Computed values

Q: What does r2SCAN give for As at the coincidence boundary between Mo (001) and TiN (001) (Mo replaced by a solute atom 3.1 Å from the interface, coverage one solute per 0.79 nm², 8 and 9 surface cells matched, relative rotation 45°, TiN strained -0.7% and -0.7%) (remark: not checked against measurements; an idealized interface, with no sites tried inside the TiN)?
A: The segregation energy from a substitutional site in bulk Mo (negative if bound) is -0.56 eV.

Q: What does r2SCAN give for Bi impurity at the coincidence interface of (110)-oriented Mo and (0001)-oriented Ru (solute replacing Mo at its most open site, area per solute 1.05 nm², 15:16 surface unit-cell matching, misorientation 24.7°, Ru ε = 3% / 0.9%) (remark: not checked against measurements; an idealized interface, with no sites tried inside the Ru)?
A: The segregation energy from a substitutional site in bulk Mo (negative if bound) is -0.76 eV.